Task: estimate the r2SCAN+rVV10 result for a free-standing (100) film of 6 cation layers cut from polar orthorhombic (Pca21) ZrO2 (polar axis c, 1×2 cell, bare, doped with 1 Zn for Zr and 1 O vacancy per 51 Å² cell, dopants in the second cation layer) (remark: not checked against measurements; the k-mesh can miss a band edge).
Answer: ionisation energy at the face closer to the dopants 7.79 eV, E_vac − E_VBM at the far surface 7.59 eV, electron affinity (EA) at the face closest to the dopants 3.79 eV, electron affinity (E_vac − EC), far face 3.59 eV and calculated E_gap (counting any surface states) 4.00 eV

Task: estimate the one-shot HSE06 on r2SCAN+rVV10 orbitals and geometries result for a free-standing HfO2 slab (parent phase: tetragonal P42/nmc, orientation: (001), cation layers: 6) (indexed with a = 3.6 Å, b = 3.6 Å, c = 5.2 Å, 1 × (O → 2 Cl) per 25 Å² surface cell on each side) (remark: this method missed its lab check; it may have no barrier to the lower form; only metastable; the k-mesh can miss a band edge).
Answer: ionisation energy I from bulk Ev (mean of top and bottom faces) 9.96 eV

Q: What does one-shot HSE06 on r2SCAN+rVV10 orbitals and geometries give for a free-standing (001) film of 6 cation layers cut from antipolar orthorhombic (Pbca) ZrO2 (indexed on a 10.1 × 5.3 × 5.1 Å cell, bare, doped with 1 Sr for Zr and 1 O vacancy per 53 Å² cell, dopants in the outermost cation layer) (remark: not checked against measurements; the k-mesh can miss a band edge)?
A: The ionisation energy at the face closer to the dopants is 7.13 eV, the E_vac − E_VBM at the far surface is 7.73 eV, the electron affinity (EA) at the face closest to the dopants is 2.06 eV, the electron affinity (E_vac − EC), far face is 2.66 eV and the calculated E_gap (counting any surface states) is 5.07 eV.

Q: What does r2SCAN+rVV10 give for a free-standing ZrO2 slab (parent phase: tetragonal P42/nmc, orientation: (001), cation layers: 4) (H2O adsorbed on both surfaces at 2 per 26 Å² each, indexed to lattice parameters 3.6, 3.6 and 5.2 Å) (remark: not checked against measurements; it may have no barrier to the lower form; sensitive to the arrangement of H; only metastable; the k-mesh can miss a band edge)?
A: The ionisation energy I (mean of top and bottom faces) is 5.29 eV and the Eea averaged over the two sides is 0.68 eV.

Q: What does one-shot HSE06 on r2SCAN+rVV10 orbitals and geometries give for a free-standing Hf0.5Zr0.5O2 slab (parent phase: tetragonal P42/nmc, orientation: (100), cation layers: 8) (hkl for a, b, c = 3.6, 3.6, 5.2 Å, Hf and Zr on alternating planes, 1 units of 3 O exchanged for 2 N on each face, per 37 Å² cell) (remark: this method missed its lab check; it may have no barrier to the lower form; only metastable; the k-mesh can miss a band edge)?
A: The ionisation energy from the bulk band edge (face with the higher vacuum level) is 7.16 eV and the ionisation potential from the bulk valence band maximum at the lower-vacuum-level face is 6.93 eV.

Q: What does r2SCAN+rVV10 give for an unsupported 6-cation-layer (001) slab cleaved from ferroelectric o-Hf0.5Zr0.5O2 (Pca21) (c-axis polar, Hf and Zr planes alternating, (1×2) cell, 2 OH⁻ adsorbed at the positive polar face and 2 H⁺ at the negative polar face, 1 Be substituted for Hf and 1 O vacancy in each 53 Å² cell, dopants in the first cation layer of the negative polar face) (remark: not checked against measurements; includes a lasting rearrangement of the host; sensitive to the arrangement of H; the k-mesh can miss a band edge)?
A: The ionization potential (IP) on the positive-polarization side is 6.78 eV, the ionization energy of the negative polar surface is 6.12 eV, the electron affinity χ of the positively poled surface is 2.64 eV, the electron affinity χ of the negatively poled surface is 1.98 eV and the calculated E_gap (counting any surface states) is 4.14 eV.

Task: estimate the r2SCAN+rVV10 result for a free-standing (-111) film of 6 cation layers cut from monoclinic (P21/c) Hf0.5Zr0.5O2 (Hf and Zr in alternate planes, bare, doped with 2 Dy for Hf and 1 O vacancy per 44 Å² cell, dopants in the outermost cation layer) (remark: not checked against measurements; the k-mesh can miss a band edge; 4f levels left out).
Answer: ionisation energy at the face closer to the dopants 5.74 eV, E_vac − E_VBM at the far surface 6.84 eV, electron affinity (EA) at the face closest to the dopants 1.83 eV, electron affinity (E_vac − EC), far face 2.93 eV and calculated E_gap (counting any surface states) 3.91 eV

Q: What does r2SCAN+rVV10 give for an M-phase (P21/c) ZrO2 (-111) film with 6 layers of metal ions and vacuum on both sides (1 substitutional Mg (Zr site, second cation layer) and 1 V_O per 44 Å² supercell, clean slab) (remark: not checked against measurements; includes a move of the O vacancy to the surface; the k-mesh can miss a band edge)?
A: The ionisation energy at the face closer to the dopants is 6.19 eV, the E_vac − E_VBM at the far surface is 6.84 eV, the electron affinity (EA) at the face closest to the dopants is 2.29 eV, the electron affinity (E_vac − EC), far face is 2.94 eV and the calculated E_gap (counting any surface states) is 3.91 eV.

Task: estimate the one-shot HSE06 on r2SCAN+rVV10 orbitals and geometries result for an unsupported 6-cation-layer (001) slab cleaved from ferroelectric o-ZrO2 (Pca21) (c-axis polarization, (1×2) surface cell, passivated with 2 OH⁻ at the positive polar face and 2 H⁺ at the negative polar face, 1 Al on Zr sites plus 1 F on O sites in a 53 Å² cell, dopants in the top cation layer at the positive polar face) (remark: not checked against measurements; sensitive to the arrangement of H; the k-mesh can miss a band edge).
Answer: ionization potential (IP) on the positive-polarization side 7.50 eV, ionization energy of the negative polar surface 6.68 eV, electron affinity χ of the positively poled surface 2.12 eV, electron affinity χ of the negatively poled surface 1.29 eV and calculated E_gap (counting any surface states) 5.38 eV

Q: What does r2SCAN+rVV10 give for a freestanding corundum-type Al2O3 (α phase, R-3c) nanosheet with (0001) faces and a thickness of 7 cation layers ((hkl) relative to a 4.8 Å × 4.8 Å × 13.0 Å cell, 2 × 2 in-plane supercell, adsorbate-free, 1 La on Al sites per 78 Å² cell, dopants in the slab's central layers) (remark: not checked against measurements; the k-mesh can miss a band edge)?
A: The ionization energy (IE) on the side with the higher vacuum energy is 6.38 eV, the ionization potential (IP) at the face with the lower vacuum level is 5.72 eV, the electron affinity of the surface with the higher vacuum level is 1.90 eV, the electron affinity χ at the face with the lower vacuum level is 1.23 eV and the calculated E_gap (counting any surface states) is 4.48 eV.

Q: What does r2SCAN+rVV10 give for a free-standing (110) film of 10 cation layers cut from rock salt (Fm-3m) AlN (2×2 cell, with 5 H2O taken up on each face per 46 Å² cell) (remark: not checked against measurements; some molecules are loosely bound and turn easily; sensitive to the arrangement of H; the k-mesh can miss a band edge)?
A: The ionisation energy I (mean of top and bottom faces) is 2.98 eV, the Eea averaged over the two sides is 0.63 eV and the calculated E_gap (counting any surface states) is 2.35 eV.

Task: estimate the one-shot HSE06 on r2SCAN+rVV10 orbitals and geometries result for an isolated AlN(10-10) slab of 6 cation planes built from the P6_3mc wurtzite phase (1 Ga_Al in a bare 3×2 cell of 92 Å², dopants in the first cation layer) (remark: not checked against measurements; the k-mesh can miss a band edge).
Answer: ionisation energy at the face closer to the dopants 6.47 eV, E_vac − E_VBM at the far surface 6.43 eV, electron affinity (EA) at the face closest to the dopants 2.54 eV, electron affinity (E_vac − EC), far face 2.50 eV and calculated E_gap (counting any surface states) 3.93 eV

Task: estimate the r2SCAN+rVV10 result for a free-standing (0001) film of 6 cation layers cut from hexagonal (P-3m1) La2O3 (indexed on a 3.9 × 3.9 × 6.1 Å cell, 2×2 cell, bare, doped with 1 Y for La per 53 Å² cell, dopants in the middle layers) (remark: not checked against measurements; the k-mesh can miss a band edge).
Answer: ionization energy (IE) on the side with the higher vacuum energy 5.74 eV, ionization potential (IP) at the face with the lower vacuum level 5.61 eV, electron affinity of the surface with the higher vacuum level 1.42 eV, electron affinity χ at the face with the lower vacuum level 1.30 eV and calculated E_gap (counting any surface states) 4.31 eV

Q: What does r2SCAN+rVV10 give for a free-standing (-111) film of 6 cation layers cut from monoclinic (P21/c) HfO2 (bare, doped with 2 In for Hf and 1 O vacancy per 44 Å² cell, dopants in the second cation layer) (remark: not checked against measurements; includes a move of the O vacancy to the surface; the k-mesh can miss a band edge)?
A: The ionisation energy at the face closer to the dopants is 6.02 eV and the electron affinity (EA) at the face closest to the dopants is 2.72 eV.

Task: estimate the one-shot HSE06 on r2SCAN+rVV10 orbitals and geometries result for a free-standing HfO2 slab (parent phase: tetragonal P42/nmc, orientation: (101), cation layers: 6) (indexed on a 3.6 × 3.6 × 5.2 Å cell, with 2 H2O taken up on each face, doped with 1 Ti for Hf per 45 Å² cell, dopants in the middle layers) (remark: not checked against measurements; sensitive to the arrangement of H; the k-mesh can miss a band edge).
Answer: IE at the face with the higher vacuum level in the undoped film 7.45 eV, IE on the side of the slab with the lower vacuum level before doping 7.72 eV, electron affinity on the side that had the higher vacuum level in the undoped film 2.59 eV, electron affinity of the surface that had the lower vacuum level before doping 2.86 eV and calculated E_gap (counting any surface states) 4.86 eV

Task: estimate the one-shot HSE06 on r2SCAN+rVV10 orbitals and geometries result for an unsupported 6-cation-layer (001) slab cleaved from ferroelectric o-ZrO2 (Pca21) (polar axis c, 1×2 cell, 2 OH⁻ on the positive face and 2 H⁺ on the negative face, co-doped with 1 Ta for Zr and 1 N for O per 53 Å² cell, dopants in the middle layers) (remark: not checked against measurements; sensitive to the arrangement of H; the k-mesh can miss a band edge).
Answer: ionization potential (IP) on the positive-polarization side 6.96 eV, ionization energy of the negative polar surface 6.13 eV, electron affinity χ of the positively poled surface 2.21 eV, electron affinity χ of the negatively poled surface 1.38 eV and calculated E_gap (counting any surface states) 4.75 eV

Q: What does r2SCAN+rVV10 give for a free-standing (101) film of 6 cation layers cut from anatase (I41/amd) TiO2 (2×1 cell, bare, doped with 1 Al for Ti and 1 F for O per 39 Å² cell, dopants in the second cation layer) (remark: not checked against measurements; the k-mesh can miss a band edge)?
A: The ionisation energy at the face closer to the dopants is 7.74 eV, the E_vac − E_VBM at the far surface is 7.68 eV, the electron affinity (EA) at the face closest to the dopants is 5.10 eV, the electron affinity (E_vac − EC), far face is 5.04 eV and the calculated E_gap (counting any surface states) is 2.64 eV.

Task: estimate the one-shot HSE06 on r2SCAN+rVV10 orbitals and geometries result for an unsupported (001) slab of rutile TiO2 (space group P42/mnm) containing 10 cation layers (4 × (one O → 2 F) per face, 2×2 cell, 84 Å²) (remark: not checked against measurements; the k-mesh can miss a band edge).
Answer: ionisation energy I (mean of top and bottom faces) 9.44 eV

Task: estimate the one-shot HSE06 on r2SCAN+rVV10 orbitals and geometries result for anatase TiO2 (101) (bulk I41/amd, free-standing slab, 6 cation layers) ((2×1) surface supercell, unpassivated, 1 Ta_Ti + 1 N_O per 39 Å², dopants in the subsurface (second) cation layer) (remark: not checked against measurements; the k-mesh can miss a band edge).
Answer: ionisation energy at the face closer to the dopants 8.24 eV and E_vac − E_VBM at the far surface 7.96 eV

Q: What does r2SCAN+rVV10 give for an M-phase (P21/c) Hf0.5Zr0.5O2 (001) film with 6 layers of metal ions and vacuum on both sides (Hf and Zr on alternating planes, 2×1 lateral cell, bare faces, 2 Ga_Hf + 1 V_O in each 53 Å² cell, dopants at the film centre) (remark: not checked against measurements; the doped film is only metastable; the k-mesh can miss a band edge)?
A: The IE at the face with the higher vacuum level in the undoped film is 7.60 eV, the IE on the side of the slab with the lower vacuum level before doping is 7.36 eV, the electron affinity on the side that had the higher vacuum level in the undoped film is 3.86 eV, the electron affinity of the surface that had the lower vacuum level before doping is 3.61 eV and the calculated E_gap (counting any surface states) is 3.74 eV.

Task: estimate the r2SCAN+rVV10 result for an unsupported monoclinic θ-Al2O3(001) film (C2/m, 6 cation layers) (indices referred to a 11.8 × 2.9 × 5.6 Å cell, in-plane lattice parameters optimized, as-cut areas used, clean surfaces) (remark: the same calculation in HSE06 missed its lab check; the k-mesh can miss a band edge).
Answer: ionisation energy I from bulk Ev (mean of top and bottom faces) 10.20 eV

Q: What does one-shot HSE06 on r2SCAN+rVV10 orbitals and geometries give for a free-standing (-111) film of 6 cation layers cut from monoclinic (P21/c) ZrO2 (with 2 H2O taken up on each face, doped with 2 La for Zr and 1 O vacancy per 44 Å² cell, dopants in the outermost cation layer) (remark: not checked against measurements; includes a lasting rearrangement of the host; sensitive to the arrangement of H; the k-mesh can miss a band edge)?
A: The ionisation energy at the face closer to the dopants is 7.03 eV, the E_vac − E_VBM at the far surface is 7.36 eV, the electron affinity (EA) at the face closest to the dopants is 1.64 eV, the electron affinity (E_vac − EC), far face is 1.98 eV and the calculated E_gap (counting any surface states) is 5.39 eV.

Q: What does r2SCAN+rVV10 give for an M-phase (P21/c) ZrO2 (001) film with 6 layers of metal ions and vacuum on both sides ((2×1) surface supercell, unpassivated, 1 Nb_Zr + 1 N_O per 54 Å², dopants in the subsurface (second) cation layer) (remark: not checked against measurements; the k-mesh can miss a band edge)?
A: The ionisation energy at the face closer to the dopants is 8.01 eV, the E_vac − E_VBM at the far surface is 7.86 eV, the electron affinity (EA) at the face closest to the dopants is 4.23 eV, the electron affinity (E_vac − EC), far face is 4.08 eV and the calculated E_gap (counting any surface states) is 3.77 eV.

Task: estimate the one-shot HSE06 on r2SCAN+rVV10 orbitals and geometries result for an unsupported 6-cation-layer (001) slab cleaved from ferroelectric o-ZrO2 (Pca21) (P ∥ c, 1×2 supercell of area 53 Å², 2 OH⁻/H⁺ adsorbate pairs on the +/− polar faces, 2 In on Zr sites plus 1 V_O, dopants in the first cation layer at the − face) (remark: not checked against measurements; sensitive to the arrangement of H; the k-mesh can miss a band edge).
Answer: ionization potential (IP) on the positive-polarization side 7.28 eV, ionization energy of the negative polar surface 6.46 eV, electron affinity χ of the positively poled surface 3.10 eV, electron affinity χ of the negatively poled surface 2.28 eV and calculated E_gap (counting any surface states) 4.18 eV

Task: estimate the one-shot HSE06 on r2SCAN+rVV10 orbitals and geometries result for an unsupported (110) slab of rutile TiO2 (space group P42/mnm) containing 6 cation layers ((2×1) surface supercell, unpassivated, 2 Dy_Ti + 1 V_O per 38 Å², dopants in the top cation layer) (remark: not checked against measurements; includes a lasting rearrangement of the host; the k-mesh can miss a band edge; 4f levels left out).
Answer: ionisation energy at the face closer to the dopants 7.76 eV and E_vac − E_VBM at the far surface 8.27 eV

Q: What does r2SCAN+rVV10 give for a free-standing (10-10) film of 6 cation layers cut from wurtzite (P63mc) ZnO (2×1 cell, bare, doped with 1 Be for Zn per 34 Å² cell, dopants in the middle layers) (remark: not checked against measurements; the k-mesh can miss a band edge)?
A: The ionization energy (IE) on the side with the higher vacuum energy is 5.98 eV, the ionization potential (IP) at the face with the lower vacuum level is 5.89 eV, the electron affinity of the surface with the higher vacuum level is 4.80 eV, the electron affinity χ at the face with the lower vacuum level is 4.71 eV and the calculated E_gap (counting any surface states) is 1.18 eV.

Task: estimate the r2SCAN+rVV10 result for a free-standing (110) film of 6 cation layers cut from rutile (P42/mnm) SnO2 (2×1 cell, bare, doped with 2 In for Sn and 1 O vacancy per 43 Å² cell, dopants in the second cation layer) (remark: not checked against measurements; the k-mesh can miss a band edge).
Answer: ionisation energy at the face closer to the dopants 7.75 eV, E_vac − E_VBM at the far surface 7.78 eV, electron affinity (EA) at the face closest to the dopants 6.60 eV, electron affinity (E_vac − EC), far face 6.62 eV and calculated E_gap (counting any surface states) 1.15 eV

Task: estimate the one-shot HSE06 on r2SCAN+rVV10 orbitals and geometries result for a free-standing 6-cation-layer (0001) slab of hexagonal P-3m1 La2O3 (2×2 surface cell of 53 Å² with 1 Lu on La sites in the outermost cation layer, unterminated, Miller indices referred to a 3.9 × 3.9 × 6.1 Å cell) (remark: not checked against measurements; the k-mesh can miss a band edge; 4f levels left out).
Answer: ionisation energy at the face closer to the dopants 6.16 eV, E_vac − E_VBM at the far surface 6.34 eV, electron affinity (EA) at the face closest to the dopants 1.15 eV, electron affinity (E_vac − EC), far face 1.33 eV and calculated E_gap (counting any surface states) 5.01 eV

Task: estimate the one-shot HSE06 on r2SCAN+rVV10 orbitals and geometries result for a freestanding (100)-oriented film of GeO2 in the α-PbO2 structure (Pbcn, 6 cation layers thick) (H2O adsorbed on both surfaces at 1 per 25 Å² each, indexed to lattice parameters 4.3, 5.3 and 4.8 Å) (remark: this method missed its lab check; sensitive to the arrangement of H; the k-mesh can miss a band edge).
Answer: ionisation energy I from bulk Ev (mean of top and bottom faces) 8.95 eV

Task: estimate the r2SCAN+rVV10 result for an unsupported (110) slab of rutile SnO2 (space group P42/mnm) containing 6 cation layers (1 Ti_Sn in a bare 2×1 cell of 43 Å², dopants in the first cation layer) (remark: not checked against measurements; the k-mesh can miss a band edge).
Answer: ionisation energy at the face closer to the dopants 7.18 eV, E_vac − E_VBM at the far surface 7.77 eV, electron affinity (EA) at the face closest to the dopants 5.87 eV, electron affinity (E_vac − EC), far face 6.46 eV and calculated E_gap (counting any surface states) 1.31 eV

Task: estimate the one-shot HSE06 on r2SCAN+rVV10 orbitals and geometries result for an M-phase (P21/c) Hf0.5Zr0.5O2 (001) film with 6 layers of metal ions and vacuum on both sides (Hf and Zr in alternate planes, 2×1 cell, bare, doped with 1 Ge for Hf per 53 Å² cell, dopants in the second cation layer at the face with the lower vacuum level before doping) (remark: not checked against measurements; the k-mesh can miss a band edge).
Answer: IE at the face with the higher vacuum level in the undoped film 8.51 eV, IE on the side of the slab with the lower vacuum level before doping 8.14 eV, electron affinity on the side that had the higher vacuum level in the undoped film 3.29 eV, electron affinity of the surface that had the lower vacuum level before doping 2.93 eV and calculated E_gap (counting any surface states) 5.21 eV

Q: What does r2SCAN+rVV10 give for a free-standing (-111) film of 6 cation layers cut from monoclinic (P21/c) Hf0.5Zr0.5O2 (Hf and Zr in alternate planes, bare, doped with 2 Nd for Hf and 1 O vacancy per 44 Å² cell, dopants in the outermost cation layer) (remark: not checked against measurements; the k-mesh can miss a band edge; 4f levels left out)?
A: The ionisation energy at the face closer to the dopants is 5.46 eV, the E_vac − E_VBM at the far surface is 6.83 eV, the electron affinity (EA) at the face closest to the dopants is 1.62 eV, the electron affinity (E_vac − EC), far face is 2.99 eV and the calculated E_gap (counting any surface states) is 3.84 eV.